Compound  Symmetry  Theory  Result
rhombohedral InYSe<sub>3</sub>  No. 160  r2SCAN+rVV10  root-mean-square displacement of Y along one axis at 0 K 0.041 Å; root-mean-square displacement of In along one axis at 0 K 0.042 Å; root-mean-square displacement of Se along one axis at 0 K 0.044 Å
monoclinic RhF<sub>4</sub>  No. 14  r2SCAN+rVV10  root-mean-square displacement of Rh along one axis at 0 K 0.034 Å; root-mean-square displacement of F along one axis at 0 K 0.063 Å
triclinic W<sub>4</sub>MgO<sub>12</sub>  No. 1  r2SCAN+U  root-mean-square displacement of Mg along one axis at 0 K 0.056 Å; root-mean-square displacement of W along one axis at 0 K 0.026 Å; root-mean-square displacement of O along one axis at 0 K 0.055 Å
orthorhombic Al<sub>2</sub>PbO<sub>4</sub>  No. 40  DFT (r2SCAN)  root-mean-square displacement of Pb along one axis at 0 K 0.036 Å; root-mean-square displacement of Al along one axis at 0 K 0.044 Å; root-mean-square displacement of O along one axis at 0 K 0.060 Å
monoclinic LiAsSe<sub>2</sub>  No. 9  DFT (r2SCAN)  root-mean-square displacement of Li along one axis at 0 K 0.114 Å; root-mean-square displacement of As along one axis at 0 K 0.046 Å; root-mean-square displacement of Se along one axis at 0 K 0.049 Å
orthorhombic YAsS<sub>3</sub>  No. 40  r2SCAN+rVV10  root-mean-square displacement of Y along one axis at 0 K 0.042 Å; root-mean-square displacement of As along one axis at 0 K 0.048 Å; root-mean-square displacement of S along one axis at 0 K 0.061 Å
monoclinic ordered Mg<sub>0.25</sub>Zn<sub>0.75</sub>S  No. 6  DFT (r2SCAN)  root-mean-square displacement of Mg along one axis at 0 K 0.058 Å; root-mean-square displacement of Zn along one axis at 0 K 0.048 Å; root-mean-square displacement of S along one axis at 0 K 0.050 Å
MnAlCr2Se6  R3  DFT (r2SCAN)  root-mean-square displacement of Mn along one axis at 0 K 0.046 Å; root-mean-square displacement of Al along one axis at 0 K 0.056 Å; root-mean-square displacement of Cr along one axis at 0 K 0.043 Å; root-mean-square displacement of Se along one axis at 0 K 0.042 Å
monoclinic Ta<sub>2</sub>O<sub>5</sub>  No. 12  DFT (r2SCAN)  root-mean-square displacement of Ta along one axis at 0 K 0.026 Å; root-mean-square displacement of O along one axis at 0 K 0.059 Å
triclinic IrCuCaO<sub>5</sub>  No. 1  DFT (r2SCAN)  root-mean-square displacement of Ca along one axis at 0 K 0.051 Å; root-mean-square displacement of Cu along one axis at 0 K 0.044 Å; root-mean-square displacement of Ir along one axis at 0 K 0.027 Å; root-mean-square displacement of O along one axis at 0 K 0.058 Å
orthorhombic TiPb<sub>15</sub>O<sub>17</sub>  No. 25  r2SCAN+rVV10  root-mean-square displacement of Pb along one axis at 0 K 0.035 Å; root-mean-square displacement of Ti along one axis at 0 K 0.040 Å; root-mean-square displacement of O along one axis at 0 K 0.061 Å
ZnInMoF6  P312  r2SCAN+U  root-mean-square displacement of Zn along one axis at 0 K 0.049 Å; root-mean-square displacement of In along one axis at 0 K 0.056 Å; root-mean-square displacement of Mo along one axis at 0 K 0.042 Å; root-mean-square displacement of F along one axis at 0 K 0.071 Å
orthorhombic AlBiSr<sub>2</sub>S<sub>5</sub>  No. 36  DFT (r2SCAN)  root-mean-square displacement of Sr along one axis at 0 K 0.046 Å; root-mean-square displacement of Bi along one axis at 0 K 0.035 Å; root-mean-square displacement of Al along one axis at 0 K 0.052 Å; root-mean-square displacement of S along one axis at 0 K 0.055 Å
MgMn3Se4  Pmn21  r2SCAN+rVV10  root-mean-square displacement of Mg along one axis at 0 K 0.062 Å; root-mean-square displacement of Mn along one axis at 0 K 0.053 Å; root-mean-square displacement of Se along one axis at 0 K 0.047 Å
hexagonal MoV<sub>4</sub>S<sub>8</sub>  No. 194  DFT (r2SCAN)  root-mean-square displacement of V along one axis at 0 K 0.038 Å; root-mean-square displacement of Mo along one axis at 0 K 0.035 Å; root-mean-square displacement of S along one axis at 0 K 0.046 Å
monoclinic ZnSeF  No. 5  DFT (r2SCAN)  root-mean-square displacement of Zn along one axis at 0 K 0.051 Å; root-mean-square displacement of Se along one axis at 0 K 0.048 Å; root-mean-square displacement of F along one axis at 0 K 0.076 Å
Bi2MgSnO6  R3  DFT (r2SCAN)  root-mean-square displacement of Bi along one axis at 0 K 0.032 Å; root-mean-square displacement of Mg along one axis at 0 K 0.050 Å; root-mean-square displacement of Sn along one axis at 0 K 0.031 Å; root-mean-square displacement of O along one axis at 0 K 0.057 Å
orthorhombic NbOF<sub>3</sub>  No. 63  r2SCAN+rVV10  root-mean-square displacement of Nb along one axis at 0 K 0.034 Å; root-mean-square displacement of O along one axis at 0 K 0.061 Å; root-mean-square displacement of F along one axis at 0 K 0.068 Å
BaCu(SeO3)2  C2/c  DFT (r2SCAN)  root-mean-square displacement of Ba along one axis at 0 K 0.041 Å; root-mean-square displacement of Cu along one axis at 0 K 0.045 Å; root-mean-square displacement of Se along one axis at 0 K 0.043 Å; root-mean-square displacement of O along one axis at 0 K 0.067 Å
monoclinic KAuI<sub>4</sub>O<sub>12</sub>  No. 5  DFT (r2SCAN)  root-mean-square displacement of K along one axis at 0 K 0.069 Å; root-mean-square displacement of Au along one axis at 0 K 0.033 Å; root-mean-square displacement of I along one axis at 0 K 0.038 Å; root-mean-square displacement of O along one axis at 0 K 0.068 Å
rhombohedral SnMn<sub>2</sub>MgO<sub>6</sub>  No. 146  r2SCAN+U  root-mean-square displacement of Mg along one axis at 0 K 0.051 Å; root-mean-square displacement of Mn along one axis at 0 K 0.038 Å; root-mean-square displacement of Sn along one axis at 0 K 0.030 Å; root-mean-square displacement of O along one axis at 0 K 0.053 Å
rhabdophane-type LaPO<sub>4</sub>  -  DFT (r2SCAN)  root-mean-square displacement of La along one axis at 0 K 0.033 Å; root-mean-square displacement of P along one axis at 0 K 0.042 Å; root-mean-square displacement of O along one axis at 0 K 0.061 Å
monoclinic BiMn<sub>3</sub>B<sub>4</sub>O<sub>12</sub>  No. 5  r2SCAN+U  root-mean-square displacement of Bi along one axis at 0 K 0.032 Å; root-mean-square displacement of Mn along one axis at 0 K 0.038 Å; root-mean-square displacement of B along one axis at 0 K 0.052 Å; root-mean-square displacement of O along one axis at 0 K 0.057 Å
monoclinic GaZnAgTe<sub>3</sub>  No. 8  r2SCAN+rVV10  root-mean-square displacement of Ag along one axis at 0 K 0.052 Å; root-mean-square displacement of Zn along one axis at 0 K 0.051 Å; root-mean-square displacement of Ga along one axis at 0 K 0.047 Å; root-mean-square displacement of Te along one axis at 0 K 0.041 Å